Within ωB97X-D3(BJ), gaseous SiFCl2⁻ (singlet, anion of: dichlorofluorosilyl radical) is found to have a Si-F distance of 1.657 Å, a Si-Cl distance (center to ligand) of 2.213 Å, a Cl-Si-Cl angle of 97 degrees and a Cl-Si-F angle of 97 degrees.
Within HSE06 hybrid DFT, one added water molecule (whole or as two hydroxyls) in amorphous In-Zn oxide (In:Zn = 2:1) (at a site beside a void where it rests at charge 0 as two hydroxyls, with O bonded to In at 2.20 Å, In at 2.31 Å, In at 2.40 Å, and O bonded to Zn at 2.02 Å, In at 2.26 Å) (remark: a learned potential made the glass; not checked against measurements, and a related check on crystals missed; one site in one model) is found to have an energy as two hydroxyls less that as the whole molecule of -0.32 eV.